First-principles data

According to PW91, CaCdSn2O6 (#146) (remark: doubtful: it includes the strain energy of another functional's geometry) has an E_mix (ref. CaSnO3 and CdSnO3, both R-3) of -5.978 meV atom⁻¹.